PBEsol run on Ta substituting for Co at the Σ11 (113)[1-10] symmetric tilt grain boundary in fluorite CoSi2, one solute atom per 0.94 nm² (remark: not checked against measurements) finished: segregation energy from its most stable form, off the lattice sites beside an empty Co site, in bulk CoSi2 (negative if bound) (most stable site) = -1.50 eV
RPBE run on Mo substituting for Co at the coincidence interface of Si-terminated CoSi2(111) with β-Si3N4(0001), one solute atom per 0.49 nm², matched at 4:1 surface cells, rotated by 0°, Si3N4 strained by -1.2% and -1.2% (remark: not checked against measurements; an idealized interface, with no sites tried inside the Si3N4; depends on the coverage, as the cell is narrow) finished: segregation energy from its most stable form, off the lattice sites beside an empty Co site, in bulk CoSi2 (negative if bound) (most stable site) = -1.08 eV